Calculated properties

initially bare W(110), after adsorbing 28.3 O per nm², removal of one surface atom as WO2(g), 0.85 nm² cell by RPBE//r²SCAN+rVV10 (remark: not checked against measurements; a rebuilt layer, which a real surface needn't reach; an upper bound) => lowest removal energy found among the sites, with any ligands supplied by the surface 5.87 eV
Ge(111):H, one H on each top Ge atom, after substituting I for 4.8 H per nm², removal of one surface atom as GeI4(g), 1.25 nm² cell by rev-vdW-DF2//r²SCAN+rVV10 (remark: not checked against measurements; an upper bound) => lowest removal energy found among the sites, with any ligands supplied by the surface 4.54 eV
silicon (111) surface, fully hydrogen-terminated with one H per top Si atom, after adsorbing 3.5 HCl per nm², removal of one surface atom as SiCl3(g), 1.15 nm² cell by RPBE//r²SCAN+rVV10 (remark: not checked against measurements; a rebuilt layer, which a real surface needn't reach; an upper bound) => lowest removal energy found among the sites, with any ligands supplied by the surface 2.08 eV
clean Cu(111) surface after uptake of 4.6 F atoms/nm², removal of one surface atom as CuF2(g), 0.66 nm² cell by RPBE//r²SCAN+rVV10 (remark: not checked against measurements; an upper bound) => lowest removal energy found among the sites, with any ligands supplied by the surface 2.68 eV
restructured bare (010) surface of β-Ga2O3 following adsorption of 7.3 molecules of HBr per square nanometer, removal of one surface atom as GaBr3(g), 1.37 nm² cell by RPBE//r²SCAN+rVV10 (remark: not checked against measurements; a rebuilt layer, which a real surface needn't reach; an upper bound) => lowest removal energy found among the sites, with any ligands supplied by the surface -0.12 eV
originally bare TiN(100) in which 2.8 N per nm² were replaced by 3 Cl apiece, removal of one surface atom as TiCl4(g), 0.71 nm² cell by rev-vdW-DF2//r²SCAN+rVV10 (remark: not checked against measurements; a rebuilt layer, which a real surface needn't reach; an upper bound) => lowest removal energy found among the sites, with any ligands supplied by the surface 2.94 eV
initially bare MgO(100), after adsorbing 11.4 HCl per nm², removal of one surface atom as MgCl2(g), 1.41 nm² cell by HSE06//r²SCAN+rVV10 (remark: not checked against measurements; a rebuilt layer, which a real surface needn't reach; an upper bound) => lowest removal energy found among the sites, with any ligands supplied by the surface 2.39 eV
clean Al(100) slab, removal of one surface atom as Al(g), 1.27 nm² cell by r²SCAN+rVV10 (remark: not checked against measurements; an upper bound) => lowest removal energy found among the sites, with any ligands supplied by the surface 4.15 eV